Calculated properties

## Mg₅In₃ (No. 156), on the lattice of Cd5In3
PBEsol results
mean nearest-neighbour (NN) spacing: 3.146 angstrom
⟨dNN⟩ (Mg site, 12-fold coordination): 3.165 angstrom

## SnC (No. 216), on the lattice of TiC
r2SCAN results
mean nearest-neighbour (NN) spacing: 2.045 angstrom
⟨dNN⟩ (Sn site, 4-fold coordination): 2.045 angstrom

## NbC (P-6m2), on the lattice of NbN
PBEsol results
mean nearest-neighbour (NN) spacing: 2.212 angstrom
⟨dNN⟩ (C site, 6-fold coordination): 2.212 angstrom

## Ba2SbNbO6 (Pmm2), on the lattice of Pb2SbNbO6
rev-vdW-DF2 results
mean nearest-neighbour (NN) spacing: 2.110 angstrom
⟨dNN⟩ (Ba site, 6-fold coordination): 2.778 angstrom